DFT results

Crystal, Symmetry, Theory, Remark, Result
Ga7N5P2, I-4m2, PBEsol, -, N(E) within ~0.4 eV of E_F 0.075 states/eV per atom
V3Mo2Cr4, P-3m1, PET-OMat-S (machine-learned potential), -, lowest optical-branch frequency at the BZ center (negative for an imaginary mode) 151.1 cm-1
Cu4CoSn2S7, C2, r²SCAN, not the ground state, maximum local spin moment 2.291 μB
YAuPb, P6_3/mmc, PBEsol, -, N(E) within ~0.2 eV of E_F 0.709 states/eV per atom; G_H 28.81 GPa; E_VRH 77.05 GPa; C11 140.4 GPa; C12 84.87 GPa; C13 58.56 GPa